Simulation summary

Si, Al–vacancy pair (Al<sub>Si</sub>–Va<sub>Si</sub>), charge -2, spin 1/2, about C2h symmetry, nucleus: Si with 3 Si at 2.35 to 2.41 Å and 1 Al at 2.74 Å, with the most spin, mean of 4 alike | r2SCAN on HSE06 geometries | spin density integrated over the atom's Voronoi cell: 0.133 electrons